DFT results

(010)-oriented CuGe2As3 surface (space group Cc), t_film = 11.9 Å
functional: r²SCAN+D3(BJ)-ATM+SOC
remark: doubtful: it includes the strain energy of another functional's geometry
surface energy γ: 0.8 J/m^2

Ga4As3Sb (space group Pmm2), neutral V_Ga defect (next to 4 As), 32 atoms per supercell, pure elements as reference
functional: MACE-MPA-0+D3(BJ) (machine-learned potential)
energy of formation: 2.0 eV